Calculated properties

RbLuCl4 in Pbcn by r2SCAN+rVV10 => ΔH$_f$ -2.54 eV/atom
RaAg$_2$SiSe$_4$ in #23 by r2SCAN+rVV10 => magnetic moment 0.00 μB per atom